According to r2SCAN, Mo7Ti [P4/mmm, no. 123] has a Bader volume averaged over Ti sites of 9.9 Å³ and a Bader volume averaged over Mo sites of 16.4 Å³.
According to r2SCAN, AuNpO8Sc2 [C2/m, no. 12] has a formation enthalpy of -2.59 eV atom⁻¹.
At the r2SCAN level, TaMo4 [I4/mmm] shows a Bader volume averaged over Ta sites of 15.3 Å³ and a Bader volume averaged over Mo sites of 16.3 Å³.
At the r2SCAN level, BaPdCu [P-6m2] shows a Vzz(Ba) of -9.47 ×10²¹ V/m², a quadrupole asymmetry parameter for barium of 0.00, a Ba quadrupolar coupling constant CQ (absolute value) of 54.1 MHz, a highest Ba NQR frequency of 27.0 MHz, a Vzz(Pd) of 7.70 ×10²¹ V/m² and a quadrupole asymmetry parameter for palladium of 0.00.